Crystal	System	Functional	Remark	ΔE_seg for the most stable segregation site, bulk Ru substitutional reference (negative = attractive) [eV]
sulfur at the Σ7 (21-30)[0001] symmetric tilt grain boundary in hcp ruthenium	area per solute atom of 0.61 nm²	DFT (PBEsol)	the same calculation in r2SCAN missed its lab check	-2.41